DFT results

Crystal & Symmetry & Method & Remark & Formation energy [eV per atom] \\
\hline
Sn2GeSe6 & R-3 & LDA & doubtful: it includes the strain energy of another functional's geometry & -0.26 \\